Calculated properties

Calculations on gaseous VCl3(OSiMe3)⁺ (singlet, cation of: trichloro(trimethylsiloxo)vanadium) with ωB97X-D3(BJ) yield a centre-to-ligand V–Cl distance of 2.074 Å, a V–O distance of 1.610 Å, an angle subtended at V by two Cl atoms of 110 deg, a narrowest Cl–V–O angle of 108 deg and a widest angle at vanadium between V–Cl and V–O bonds of 109 deg.
Calculations on the transition structure for formation of VHCl₃ and SiCl(CH₃)₃ via gas-phase ligand exchange of VCl₄ with SiH(CH₃)₃ (doublet pathway) with ωB97X-D3(BJ) yield a breaking V–Cl bond length of 2.33 Å, a MBO of the breaking V–Cl bond of 0.76, a breaking Si–H bond length of 1.76 Å, a MBO of the breaking Si–H bond of 0.30, a V···H separation in the nascent bond of 1.64 Å and a Mayer bond order (MBO) of the V–H bond being formed of 0.62.
Calculations on the gas-phase ligand exchange VOCl3 + Al(C2H5)3 → VO(C2H5)Cl2 + Al(C2H5)2Cl with ωB97X-D3(BJ) yield a V–Cl bond distance (reacting bond, first reactant) of 2.12 Å, a BO_Mayer(V–Cl) of the reacting bond in reactant 1 of 1.12, a first reactant's Hirshfeld charge on vanadium of 0.45 e, a R_Al–C (reacting bond in reactant 2) of 1.96 Å, a Mayer bond order of the reacting Al-C bond in the second reactant of 1.03 and a Hirshfeld charge of the aluminum atom in the second reactant of 0.57 e.